Simulation summary

Within r²SCAN, the TiV/a-ZrO₂ interface (remark: a learned potential made the glass) is found to have a work function of the parted electrode of 3.69 eV and a unrelaxed work of separation of 4.40 J/m². Ni3Ir on amorphous ZrO2 was studied in r²SCAN (remark: a learned potential made the glass), where its work function of the parted electrode equals 4.43 eV and its unrelaxed work of separation equals 2.12 J/m². the HfTl/a-ZrO₂ interface was studied in r²SCAN (remark: a learned potential made the glass), where its work function of the parted electrode equals 3.62 eV and its unrelaxed work of separation equals 2.13 J/m². Within r²SCAN, IrRe on amorphous Al2O3 (remark: a learned potential made the glass) is found to have a work function of the parted electrode of 4.90 eV and a unrelaxed work of separation of 1.76 J/m². the MnPt/a-HfO₂ interface was studied in r²SCAN (remark: a learned potential made the glass), where its work function of the parted electrode equals 4.66 eV and its unrelaxed work of separation equals 2.13 J/m². the AlCd/a-Al₂O₃ interface was studied in r²SCAN (remark: a learned potential made the glass), where its work function of the parted electrode equals 4.06 eV and its unrelaxed work of separation equals 1.13 J/m². Within r²SCAN, the PbPd/a-ZrO₂ interface (remark: a learned potential made the glass) is found to have a work function of the parted electrode of 3.94 eV and a unrelaxed work of separation of 0.204 J/m². Within r²SCAN, the IrPd/a-ZrO₂ interface (remark: a learned potential made the glass) is found to have a work function of the parted electrode of 4.68 eV and a unrelaxed work of separation of 1.20 J/m². Within r²SCAN, the Bi₃Ir/a-HfSiO₄ interface (remark: a learned potential made the glass) is found to have a work function of the parted electrode of 3.96 eV and a unrelaxed work of separation of 0.129 J/m². Within r²SCAN, the CdPd/a-HfO₂ interface (remark: a learned potential made the glass) is found to have a work function of the parted electrode of 3.94 eV and a unrelaxed work of separation of 0.805 J/m². Within r²SCAN, the Ir₃Mg/a-Al₂O₃ interface (remark: a learned potential made the glass) is found to have a work function of the parted electrode of 3.44 eV and a unrelaxed work of separation of 1.91 J/m². the CoV/a-Al₂O₃ interface was studied in r²SCAN (remark: a learned potential made the glass), where its work function of the parted electrode equals 4.00 eV and its unrelaxed work of separation equals 2.20 J/m².